Calculated properties

When Sc8PSe3S3 (R-3m) is calculated with DFT (r2SCAN) (remark: metallic, and in good metals electrons carry most of the heat), the Pugh ratio (K/G) is 1.58, the speed of sound (longitudinal) is 6.27 km s⁻¹, the transverse sound velocity is 3.67 km s⁻¹, the average sound velocity is 4.07 km s⁻¹, the T_D is 448 K and the minimum lattice thermal conductivity κ_min is 1.0 W m-1 K-1. When Li3Zr4F19 (P-1) is calculated with DFT (r2SCAN), the Pugh ratio (K/G) is 1.46, the speed of sound (longitudinal) is 4.47 km s⁻¹, the transverse sound velocity is 2.67 km s⁻¹, the average sound velocity is 2.96 km s⁻¹, the T_D is 372 K and the minimum lattice thermal conductivity κ_min is 0.98 W m-1 K-1. When Sc2V2C3 (C2/m) is calculated with DFT (r2SCAN) (remark: metallic, and in good metals electrons carry most of the heat), the Pugh ratio (K/G) is 1.33, the speed of sound (longitudinal) is 8.81 km s⁻¹, the transverse sound velocity is 5.40 km s⁻¹, the average sound velocity is 5.96 km s⁻¹, the T_D is 769 K and the minimum lattice thermal conductivity κ_min is 2.1 W m-1 K-1. When AgCu3In4Te8 (P1) is calculated with r²SCAN+rVV10, the Pugh ratio (K/G) is 2.60, the speed of sound (longitudinal) is 3.55 km s⁻¹, the transverse sound velocity is 1.79 km s⁻¹, the average sound velocity is 2.01 km s⁻¹, the T_D is 191 K and the minimum lattice thermal conductivity κ_min is 0.40 W m-1 K-1. We ran DFT (r2SCAN) on La2NiRh2 (Immm) (remark: metallic, and in good metals electrons carry most of the heat) and found that its Pugh ratio (K/G) is 6.48, its speed of sound (longitudinal) is 3.72 km s⁻¹, its transverse sound velocity is 1.33 km s⁻¹, its average sound velocity is 1.51 km s⁻¹, its T_D is 164 K and its minimum lattice thermal conductivity κ_min is 0.47 W m-1 K-1. We ran DFT (r2SCAN) on Sr6IrAg (P-31c) (remark: metallic, and in good metals electrons carry most of the heat) and found that its Pugh ratio (K/G) is 1.99, its speed of sound (longitudinal) is 2.71 km s⁻¹, its transverse sound velocity is 1.49 km s⁻¹, its average sound velocity is 1.66 km s⁻¹, its T_D is 139 K and its minimum lattice thermal conductivity κ_min is 0.25 W m-1 K-1. When YSc3Zn2 (Pmc21) is calculated with DFT (r2SCAN) (remark: metallic, and in good metals electrons carry most of the heat), the Pugh ratio (K/G) is 1.72, the speed of sound (longitudinal) is 5.08 km s⁻¹, the transverse sound velocity is 2.91 km s⁻¹, the average sound velocity is 3.23 km s⁻¹, the T_D is 343 K and the minimum lattice thermal conductivity κ_min is 0.77 W m-1 K-1. When LaBiAl2O6 (Imm2) is calculated with DFT (r2SCAN), the Pugh ratio (K/G) is 1.51, the speed of sound (longitudinal) is 6.45 km s⁻¹, the transverse sound velocity is 3.83 km s⁻¹, the average sound velocity is 4.24 km s⁻¹, the T_D is 567 K and the minimum lattice thermal conductivity κ_min is 1.6 W m-1 K-1. When C4H14Cl2N2S2Te (P-1) is calculated with r²SCAN+rVV10, the Pugh ratio (K/G) is 2.17, the speed of sound (longitudinal) is 3.18 km s⁻¹, the transverse sound velocity is 1.70 km s⁻¹, the average sound velocity is 1.90 km s⁻¹, the T_D is 248 K and the minimum lattice thermal conductivity κ_min is 0.70 W m-1 K-1. We ran DFT (r2SCAN) on NbCoNiRu (Pmmm) (remark: metallic, and in good metals electrons carry most of the heat) and found that its Pugh ratio (K/G) is 2.03, its speed of sound (longitudinal) is 6.14 km s⁻¹, its transverse sound velocity is 3.35 km s⁻¹, its average sound velocity is 3.74 km s⁻¹, its T_D is 473 K and its minimum lattice thermal conductivity κ_min is 1.3 W m-1 K-1. When La2Pt4CuGa3 (P-4m2) is calculated with DFT (r2SCAN) (remark: metallic, and in good metals electrons carry most of the heat), the Pugh ratio (K/G) is 4.40, the speed of sound (longitudinal) is 3.83 km s⁻¹, the transverse sound velocity is 1.60 km s⁻¹, the average sound velocity is 1.81 km s⁻¹, the T_D is 201 K and the minimum lattice thermal conductivity κ_min is 0.55 W m-1 K-1. We ran DFT (r2SCAN) on SrLa2Pd2 (P4/mbm) (remark: metallic, and in good metals electrons carry most of the heat) and found that its Pugh ratio (K/G) is 6.76, its speed of sound (longitudinal) is 2.97 km s⁻¹, its transverse sound velocity is 1.04 km s⁻¹, its average sound velocity is 1.19 km s⁻¹, its T_D is 116 K and its minimum lattice thermal conductivity κ_min is 0.30 W m-1 K-1. When Y7Ir2Se2 (Imm2) is calculated with DFT (r2SCAN) (remark: metallic, and in good metals electrons carry most of the heat), the Pugh ratio (K/G) is 2.05, the speed of sound (longitudinal) is 4.14 km s⁻¹, the transverse sound velocity is 2.25 km s⁻¹, the average sound velocity is 2.51 km s⁻¹, the T_D is 255 K and the minimum lattice thermal conductivity κ_min is 0.56 W m-1 K-1. We ran DFT (r2SCAN) on Ti3CSbN (P-3m1) (remark: metallic, and in good metals electrons carry most of the heat) and found that its Pugh ratio (K/G) is 2.17, its speed of sound (longitudinal) is 6.76 km s⁻¹, its transverse sound velocity is 3.61 km s⁻¹, its average sound velocity is 4.03 km s⁻¹, its T_D is 510 K and its minimum lattice thermal conductivity κ_min is 1.4 W m-1 K-1. We ran DFT (r2SCAN) on Ag6Si (P4/mmm) (remark: metallic, and in good metals electrons carry most of the heat) and found that its Pugh ratio (K/G) is 3.83, its speed of sound (longitudinal) is 3.81 km s⁻¹, its transverse sound velocity is 1.68 km s⁻¹, its average sound velocity is 1.89 km s⁻¹, its T_D is 216 K and its minimum lattice thermal conductivity κ_min is 0.59 W m-1 K-1. We ran DFT (r2SCAN) on MnV2S4 (C2/m) and found that its Pugh ratio (K/G) is 1.55, its speed of sound (longitudinal) is 5.97 km s⁻¹, its transverse sound velocity is 3.51 km s⁻¹, its average sound velocity is 3.89 km s⁻¹, its T_D is 448 K and its minimum lattice thermal conductivity κ_min is 1.1 W m-1 K-1.